Simulation summary

Q: What does hybrid DFT (HSE06) give for FeB-type TiSi (Pnma) (+6.75% shear strain between [001] and [010])?
A: The N(E) within ~0.2 eV of E$_F$ is 0.198 states/eV per atom, the E$_{strain}$ is 21.45 meV/atom and the τ$_{shear}$ is 6.918 GPa.